| compound | symmetry | system | method | result |
|---|---|---|---|---|
| Cu2TeCl6 | No. 148 | 2D form, 1-layer | HSE06+D3 | average nearest-neighbor distance ⟨d_NN⟩ 2.283 angstrom; z_max − z_min of the atomic positions 2.994 angstrom; unit-cell edge length a 6.547 angstrom |
| Ca2NiCuSn4 | Amm2 | (010) surface, 10.9 Å film | r2SCAN meta-GGA | average nearest-neighbor distance ⟨d_NN⟩ 2.697 angstrom; film thickness (nucleus to nucleus) 9.410 angstrom; shortest nearest-neighbor distance 2.451 angstrom |